Computed values

1. a 4-layer stack of WSe2 in AbA BcB CaC AbA stacking, sites lettered from the bottom, anions in capitals, doped by two symmetric gates, carriers at 300 K, atoms held fixed: r²SCAN+rVV10 (remark: not checked against measurements) fraction of holes in layer 3 from the bottom at p = 1×10¹³ cm⁻² 0.44, fraction of holes in layer 4 from the bottom at p = 1×10¹³ cm⁻² 0.20, fraction of holes in layer 1 from the bottom at p = 0.3×10¹³ cm⁻² 0.05, fraction of holes in layer 2 from the bottom at p = 0.3×10¹³ cm⁻² 0.28, fraction of holes in layer 3 from the bottom at p = 0.3×10¹³ cm⁻² 0.48, fraction of holes in layer 4 from the bottom at p = 0.3×10¹³ cm⁻² 0.19